formula	symmetry	case	method	result
Br6C4	C2/m	-	r2SCAN+D3(BJ)	mean atomic volume 31.3 Å³ per atom
SSb2Te2	P2/m	+2% strain along the [010] axis, no transverse cell relaxation	rev-vdW-DF2	spectral reflectance at 589 nm 70.31 %; refractive index n (λ = 589 nm) 4.114; k (589 nm) 5.410; refractive index n (λ = 193 nm) 1.343; k (193 nm) 1.357
RuCoCuAl	P4mm	+4.5% shear strain between [001] and [110]	PBEsol+SOC	total magnetic moment per atom 0.39 Bohr magnetons per atom
ScCd2Zn	Fm-3m	-	PBEsol	DOS within ~0.2 eV of EF 0.354 states/eV per atom; average band velocity magnitude at EF 7.144 10⁵ m/s; G_VRH 26.56 GPa; Hill Young's modulus EH 71.61 GPa; c11 92.99 GPa; c12 71.24 GPa